Calculated properties

Within r²SCAN+rVV10, PtSr₃Te₄ in C2/m, #12 is found to have a heat of formation of -1.58 eV atom⁻¹.